formula; case; method; remark; log10(reaction probability per collision from the gas) at 300 °C, site blocking by the layer ignored
HI(ads) → H(ads) + I(ads) on Ir(111) at 13.6 nm⁻² F precoverage; periodic surface cell of 1.03 square nanometres; harmonic transition-state theory on optB88-vdW//rev-vdW-DF2; "the same calculation in rev-vdW-DF2 missed its lab check on clean surfaces' barriers; any barrier to entering the layer is left out"; 0.0
Ni(CO)4(a) → Ni(CO)3(a) + CO(a) on Si-terminated NiSi2(111) with 2.6 adsorbed N(CH3)2 per nm²; periodic surface cell of 1.15 square nanometres; harmonic transition-state theory on rev-vdW-DF2; "this method missed its lab check on clean surfaces' barriers; may be too fast, as any rise to the separated fragments isn't counted"; -9.0
SiH2Cl2* → SiHCl2* + H* on the Si-terminated TaSi2(10-12) surface with 3.9 N(CH3)2/nm² preadsorbed; periodic surface cell of 1.53 square nanometres; harmonic transition-state theory on optB88-vdW//rev-vdW-DF2; "the same calculation in rev-vdW-DF2 missed its lab check on clean surfaces' barriers; the layer rearranges into a higher form than its reference, and a lower one may exist; getting through the layer probably has a higher barrier"; -3.7
surface reaction SiH3CH3_ad → SiH2CH3_ad + H_ad on Si-terminated WSi2(112) (tetragonal phase) in the presence of 16.9 coadsorbed F per nm²; periodic surface cell of 1.24 square nanometres; harmonic transition-state theory on r2SCAN+rVV10//rev-vdW-DF2; "the same calculation in rev-vdW-DF2 missed its lab check on clean surfaces' barriers; the layer has a lower arrangement that the search missed; the surface itself rearranges; counts from the reactant's rearranged layer; the top may be too high, as its layer is in a higher form than the reactant's; may include a further rebuilding of the surface"; -16.2
surface reaction Si2Cl6* → SiCl2SiCl3* + Cl* over Si-terminated NbSi2(10-12) with a preadsorbed Cl density of 7.8 per nm²; periodic surface cell of 1.53 square nanometres; harmonic transition-state theory on rev-vdW-DF2; "this method missed its lab check on clean surfaces' barriers; the surface itself rearranges; counts from the reactant's rearranged layer; only an estimate, as no saddle converged; may be too fast, as any rise to the separated fragments isn't counted"; -21.4
SiCl4* → SiCl3* + Cl* on the Si-terminated CoSi2(111) surface with 6.3 CH2CHCH2/nm² preadsorbed; periodic surface cell of 1.12 square nanometres; harmonic transition-state theory on r2SCAN+rVV10//rev-vdW-DF2; "the same calculation in rev-vdW-DF2 missed its lab check on clean surfaces' barriers; the barrier may be too high, as the path starts above the reactants' lowest state; the surface itself rearranges; the layer rearranges into a higher form than its reference, and a lower one may exist; the search may have missed a lower arrangement of the layer; the barrier may be too low, as DFT didn't follow the whole path; may be too fast, as any rise to the separated fragments isn't counted"; -22.2
the reaction HCOOH* → COOH* + H* on Ru(0001) precovered with 1.3 dmpd per nm²; 1.59 nm² cell, dmpd: 2,4-dimethylpentadienyl; harmonic transition-state theory on RPBE//rev-vdW-DF2; "the saddle has no imaginary mode on a rigid slab; any barrier to entering the layer is left out"; -8.2
dissociation of adsorbed NH3 into NH2* and H* on the Ru/Si-terminated (110) surface of CsCl-type RuSi at a N precoverage of 6.2 nm⁻²; periodic surface cell of 0.97 square nanometres; harmonic transition-state theory on r2SCAN+rVV10//rev-vdW-DF2; "the same calculation in rev-vdW-DF2 missed its lab check on clean surfaces' barriers; the surface itself rearranges; any barrier to entering the layer is left out"; -3.1